## LiFeSe2 in I-42d
r2SCAN results
ΔE_f: -0.79 eV/atom

## CuAlS2 in #216
r2SCAN results
ΔE_f: -0.84 eV/atom

## Rb2ZnCrF6 in #127
r2SCAN+U results
ΔE_f: -2.85 eV/atom

## Rb3Cu2Ge2Cl13 in #8
r2SCAN+rVV10 results
ΔE_f: -1.38 eV/atom